Calculated properties

We ran EAM (force field) on TaTi3Co12 (Immm) (remark: doubtful: it relaxed to a cell whose proportions differ from the given one's by over 8%) and found that its average volume per atom is 12.6 A^3/atom.